First-principles data

Q: What does HISS give for a neutral Sn vacancy in Sr3Ir4Sn4 (space group I-42m) (33-atom cell)?
A: The electronic DOS in a window of about ±0.4 eV centered on the Fermi energy is 0.413 states/eV per atom.

Task: estimate the r²SCAN result for Ag5 Pt3 (space group P4/mmm) (remark: doubtful).
Answer: electronic DOS in a window of about ±0.4 eV centered on the Fermi energy 0.698 states/eV per atom

Q: What does r2SCAN+SOC give for an Au-on-Pt substitution (next to 6 Mg and 3 Sc) in Mg1 Pt1 Sc1 (space group P31m) (1 in 18)?
A: The electronic DOS in a window of about ±0.4 eV centered on the Fermi energy is 0.697 states/eV per atom.

Task: estimate the HSE result for Ca2 Ge4 Pt3 Ta1 (space group P-4m2).
Answer: electronic DOS in a window of about ±0.4 eV centered on the Fermi energy 0.311 states/eV per atom

Task: estimate the r2SCAN+rVV10 result for a neutral Ti vacancy defect (14-fold site) in Al1 Ti2 (space group P6₃/mmc) (36-atom cell).
Answer: electronic DOS in a window of about ±0.4 eV centered on the Fermi energy 0.929 states/eV per atom

Q: What does r²SCAN give for Si substituting for V in A15 V3Ge (space group Pm-3n) (1 in 24)?
A: The electronic DOS in a window of about ±0.4 eV centered on the Fermi energy is 0.961 states/eV per atom.

Task: estimate the SCAN+rVV10 result for a neutral Te-on-Sn antisite in SnSTe (space group I41md) (24-atom cell).
Answer: electronic DOS in a window of about ±0.4 eV centered on the Fermi energy 0.281 states/eV per atom

Q: What does GGA-PBEsol give for a neutral Y vacancy in YAu2Si2 (space group I4/mmm) (25-atom cell)?
A: The electronic DOS in a window of about ±0.4 eV centered on the Fermi energy is 0.281 states/eV per atom.

Q: What does r²SCAN give for a Li-on-Pd substitution (next to 8 Pd and 4 Ta) in Pd7 Ta1 (space group C2/m) (1 in 28)?
A: The electronic DOS in a window of about ±0.4 eV centered on the Fermi energy is 0.469 states/eV per atom.

Task: estimate the r²SCAN result for Cr3Ge (space group Pm-3n).
Answer: electronic DOS in a window of about ±0.4 eV centered on the Fermi energy 0.721 states/eV per atom

Q: What does DFT-LDA give for an Al-on-Ga substitution in Ca4 Ga1 P1 (space group P4/mmm) (12.5% Al)?
A: The electronic DOS in a window of about ±0.4 eV centered on the Fermi energy is 0.515 states/eV per atom.

Task: estimate the r2SCAN-L result for neutral Pt on the Zn site (site 2 of 2) in Nb1 Pt12 Zn3 (space group P4/mmm) (32-atom cell).
Answer: electronic DOS in a window of about ±0.4 eV centered on the Fermi energy 0.774 states/eV per atom

Task: estimate the DFT-LDA result for Fe10 O11 (space group P-1) (remark: not the ground state).
Answer: electronic DOS in a window of about ±0.4 eV centered on the Fermi energy 0.725 states/eV per atom, spin polarisation near the Fermi level -46.73 % and largest local spin magnetic moment μ_spin 3.723 Bohr magnetons

Q: What does vdW-DF2 give for a neutral Au vacancy defect (site 3 of 4) in Ag2 Au9 Pd1 (space group P4/mmm) (24-atom cell)?
A: The electronic DOS in a window of about ±0.4 eV centered on the Fermi energy is 0.292 states/eV per atom.

Task: estimate the MS0 result for Sn4 Ta1 Ti1 (space group I4/mcm).
Answer: electronic DOS in a window of about ±0.4 eV centered on the Fermi energy 0.575 states/eV per atom

Q: What does AM05 give for Mn4 Si1 V3 (space group R-3m)?
A: The electronic DOS in a window of about ±0.4 eV centered on the Fermi energy is 0.659 states/eV per atom, the spin polarisation near the Fermi level is -18.41 % and the largest local spin magnetic moment μ_spin is 0.397 Bohr magnetons.

Task: estimate the r²SCAN result for a Fe-on-Mn substitution in Co1 Mn1 O4 (space group Imma) (1 in 4).
Answer: electronic DOS in a window of about ±0.4 eV centered on the Fermi energy 0.311 states/eV per atom, spin polarisation near the Fermi level -78.67 %, net magnetic moment of the simulation cell (spin only) 15 Bohr magnetons and largest local spin magnetic moment μ_spin 2.644 Bohr magnetons

Task: estimate the r2SCAN+rVV10 result for an In-on-Ge substitution in Cu2Sb-type manganese aluminum germanide (space group P4/nmm) (1 in 8).
Answer: electronic DOS in a window of about ±0.4 eV centered on the Fermi energy 0.354 states/eV per atom, spin polarisation near the Fermi level 19.73 %, net magnetic moment of the simulation cell (spin only) 18.17 Bohr magnetons and largest local spin magnetic moment μ_spin 2.576 Bohr magnetons

Q: What does GGA-PBEsol give for LaCoRhPt3 (space group Imma) (remark: not the ground state)?
A: The electronic DOS in a window of about ±0.4 eV centered on the Fermi energy is 1.040 states/eV per atom, the spin polarisation near the Fermi level is -23.99 %, the G_VRH is 76.05 GPa, the E_Hill is 200.3 GPa, the largest local spin magnetic moment μ_spin is 1.248 Bohr magnetons and the enthalpy of mixing ΔH_mix from the Cmmm end members LaRh₂Pt₃ and LaCo₂Pt₃ is 16.10 meV per atom.

Task: estimate the GGA-PBEsol result for a Ge-on-As substitution in a sheet of As1 Mn1 S4 (1 in 6).
Answer: electronic DOS in a window of about ±0.4 eV centered on the Fermi energy 0.233 states/eV per atom, spin polarisation near the Fermi level -56.69 %, net magnetic moment of the simulation cell (spin only) 13 Bohr magnetons and largest local spin magnetic moment μ_spin 2.323 Bohr magnetons

Q: What does r²SCAN give for In substituting for Mo in Y2Mo2O7 (space group Fd-3m) (1 in 8)?
A: The electronic DOS in a window of about ±0.4 eV centered on the Fermi energy is 0.215 states/eV per atom, the spin polarisation near the Fermi level is 99.98 %, the net magnetic moment of the simulation cell (spin only) is 13 Bohr magnetons and the largest local spin magnetic moment μ_spin is 1.366 Bohr magnetons.

Q: What does HSE give for Zr2GaN (space group P63/mmc)?
A: The electronic DOS in a window of about ±0.4 eV centered on the Fermi energy is 0.295 states/eV per atom.

Q: What does r²SCAN give for Al1 Co1 Ir1 Ta1 (space group P4mm)?
A: The electronic DOS in a window of about ±0.4 eV centered on the Fermi energy is 0.583 states/eV per atom.

Q: What does HSE give for Co9 Fe1 (space group P-6m2)?
A: The electronic DOS in a window of about ±0.4 eV centered on the Fermi energy is 0.450 states/eV per atom, the spin polarisation near the Fermi level is -52.06 % and the largest local spin magnetic moment μ_spin is 3.103 Bohr magnetons.

Q: What does SOGGA give for La2Pd6SnGe (space group C2/m) (remark: doubtful: it relaxed to a cell whose proportions differ from the given one's by over 8%)?
A: The electronic DOS in a window of about ±0.4 eV centered on the Fermi energy is 0.522 states/eV per atom.

Q: What does r²SCAN give for a neutral Ga vacancy defect (next to 2 Ga) in Ga3 Ge1 La3 (space group Imm2) (35-atom cell)?
A: The electronic DOS in a window of about ±0.4 eV centered on the Fermi energy is 0.751 states/eV per atom.

Task: estimate the rev-vdW-DF2 result for Nb1 Ru6 Ta2 Ti3 (space group P-3m1).
Answer: electronic DOS in a window of about ±0.4 eV centered on the Fermi energy 1.118 states/eV per atom

Task: estimate the HSE result for Ba2CaReO6 (space group I4/m).
Answer: electronic DOS in a window of about ±0.4 eV centered on the Fermi energy 0.403 states/eV per atom

Task: estimate the rSCAN result for a neutral Zr-on-Mg antisite (next to 10 Mg and 2 Zr) in CaMg14Zr (space group P-6m2) (32-atom cell).
Answer: electronic DOS in a window of about ±0.4 eV centered on the Fermi energy 0.580 states/eV per atom

Task: estimate the v2-sregTM result for a Hf-on-vanadium substitution in Mo1 Nb1 S8 V2 (space group Imm2) (1 in 4).
Answer: electronic DOS in a window of about ±0.4 eV centered on the Fermi energy 0.452 states/eV per atom, spin polarisation near the Fermi level 25.33 %, net magnetic moment of the simulation cell (spin only) 3.113 Bohr magnetons and largest local spin magnetic moment μ_spin 0.963 Bohr magnetons

Task: estimate the r²SCAN result for a Fe-on-Pt substitution in Ni2 Pt1 Ru1 (space group P4/mmm) (1 in 8).
Answer: electronic DOS in a window of about ±0.4 eV centered on the Fermi energy 1.151 states/eV per atom, spin polarisation near the Fermi level -2.82 %, net magnetic moment of the simulation cell (spin only) 2.95 Bohr magnetons and largest local spin magnetic moment μ_spin 3.304 Bohr magnetons

Q: What does r²SCAN give for a neutral Sr vacancy (12-fold site) in Sr6RhGa2 (space group P31m) (27-atom cell)?
A: The electronic DOS in a window of about ±0.4 eV centered on the Fermi energy is 0.661 states/eV per atom.